| Crystal | Space group | System | Theory | Result | observed |
|---|---|---|---|---|---|
| Ta3ReS6 | P6322 | compare: mixture | RPBE against the same mixture | energy in RPBE above the mixture of its competing phases 86 meV per atom | - |
| CoTi3S6 | R-3 | double counting: fixed, kelvin: 600 | PBEsol+DMFT at 600 K with a fixed double counting, paramagnetic | paramagnet's gap by DMFT 0.0 eV; paramagnet's largest lasting local moment along one axis by DMFT 1.4 μB; largest instantaneous local moment along one axis by DMFT 1.77 μB | Co0.3333TiS2 (alloy): band gap = 0 eV (a metal, no gap) |
| KV2O5 | Cc | - | HSE06 | calculated least direct gap 3.16 eV | - |
| MgHfS2 | P63/mmc | - | HSE06 | calculated band gap 0.7 eV | - |
| CsCu2F5 | I41md | - | r²SCAN+rVV10 | magnetic moment 0.0 μB/atom | - |
| MgRh3B | Pm-3m | - | r2SCAN | density 8.46 g/cm³; cohesive energy 5.26 eV/atom; states at Fermi level 0.64 per eV per atom | - |
| Tl3As | Pm-3m | - | r2SCAN | density 10.25 g/cm³; cohesive energy 2.19 eV/atom; states at Fermi level 0.615 per eV per atom | - |
| NaCl | - | - | r2SCAN | magnetic moment 0.0 μB/atom | - |
| Sr2SiSe4 | Ama2 | - | a fit to the RPA's screening (on r²SCAN's bands) | inverse range of the screening 1.21 Å⁻¹ | - |
| FeSb2O3F2 | Cmcm | - | r²SCAN+U | density 4.71 g/cm³; energy above competing phases 52 meV/atom | - |
| Cs2AgNiF6 | Cmcm | - | r²SCAN+U | magnetic moment 0.0 μB/atom | - |
| Sr2PoTe4 | Cmmm | - | r²SCAN+rVV10 | volume 40 Å³/atom | - |
| CuFeSiO4 | I-4 | - | r²SCAN+U | density 4.08 g/cm³; energy above competing phases 137 meV/atom | - |
| AgPtCl6 | R-3 | - | r²SCAN+rVV10 | calculated band gap 0.0 eV | - |
| KCuMnF6 | C2/c | - | r²SCAN+U | volume 15 Å³/atom | - |
| YCo2C2 | P63/mmc | - | r2SCAN | density 6.86 g/cm³; energy above competing phases 204 meV/atom; cohesive energy 5.87 eV/atom; states at Fermi level 0.65 per eV per atom | - |